We ran HSE06 on Cu₂MgSiSe₂S₂ (Pmn2₁) and found that its net magnetic moment μ is 0.00 μB/atom.